First-principles data

ScAs2P3 in P2_1/m, no. 11, gap: G0W0, wavelength: 1064, thickness: 500 | derived from G0W0@r2SCAN | computed G₀W₀ gap 0.51 eV
Ge2TeSe in R3m, no. 160 | derived from G0W0@r2SCAN | computed G₀W₀ gap 0.55 eV
HfGeTe2Se in P2_1/m, no. 11, gap: G0W0, wavelength: 1064, thickness: 500 | derived from G0W0@r2SCAN | computed G₀W₀ gap 0.64 eV